Calculated properties

compound & space group & system & theory & result \\
\hline
PbCd3S2Se2 & Cm & +2% (100) biaxial strain, out-of-plane dimension fixed & DFT (PBEsol) & energy relative to the unstrained structure 5.538 meV per atom; direction-averaged in-plane stress σip (positive for tension) 1.716 GPa \\
A15 Mo3Ga & Pm-3n & +1.2% biaxial strain in the (110) plane & PET-OMAD-S (machine-learned potential) & energy relative to the unstrained structure 5.254 meV per atom; direction-averaged in-plane stress σip (positive for tension) 4.722 GPa \\
HfSSe & - & sheet, +3.2% uniaxial strain along a shortest lattice vector, other dimensions held & MACE-MPA-0 (machine-learned potential) & energy relative to the unstrained structure 8.494 meV per atom; uniaxial stress (tension positive) 2.066 N/m \\
LaAgSTe & P21/c & biaxial ε∥ = +1.6%, (010) plane & DFT (PBE) & energy relative to the unstrained structure 3.296 meV per atom; direction-averaged in-plane stress σip (positive for tension) 1.289 GPa \\